With B3LYP-D4/C-PCM, we obtain for the intermediate (INT) along the aqueous-phase pathway for Ge–Si bond breaking by the OH⁻ anion in the GeH2(SiH3)-SiH3 cluster model of SiGe (2 further explicit waters, etchant at 1 mol/L, direct path with no adduct; at this point: with the bond broken and a new group on the center) an interatomic distance r(Ge-Si) for the bond to the departing group of 4.051 Å, a Ge–O distance to the incoming group of 1.837 Å and an angle θ between the newly formed bond and the bond to the leaving group (LG) of 55 deg.
With B3LYP-D4/C-PCM, we obtain for the first transition state in the aqueous oxidation of the Ge-Si bond of Ge(SiH3)2(OH)-SiH3 (a cluster model of SiGe) by H2O2 with NH3 (3 further explicit waters, etchant at 1 mol/L, its parts already together, multistep oxidation; at this point: Si-O forms and H transfer) an interatomic distance r(Ge-Si) for the bond to the departing group of 2.398 Å and a magnitude of the unstable-mode frequency of 315 cm-1.
With B3LYP-D4/C-PCM, we obtain for the reaction intermediate of Ge–Si bond hydrolysis by water in GeH2(SiH3)-SiH3, a molecular cluster representing SiGe, in aqueous solution (6 further explicit waters, in pure water, direct path with no adduct; at this point: with the bond broken and a new group on the center) an interatomic distance r(Ge-Si) for the bond to the departing group of 4.496 Å, a Ge–O distance to the incoming group of 1.840 Å and an angle θ between the newly formed bond and the bond to the leaving group (LG) of 39 deg.
With B3LYP-D4/C-PCM, we obtain for the first transition state in the aqueous cleavage of the Ge-Si bond of Ge(OH)3-SiH3 (a cluster model of SiGe) by HF2⁻ with NH4⁺ (3 further explicit waters, etchant at 1 mol/L, its parts already together, associative path; at this point: Ge-F forms) an interatomic distance r(Ge-Si) for the bond to the departing group of 2.379 Å, a magnitude of the unstable-mode frequency of 37 cm-1, a germanium–fluorine separation along the forming bond of 2.344 Å and an angle between the incoming and leaving groups at the reaction center of 73 deg.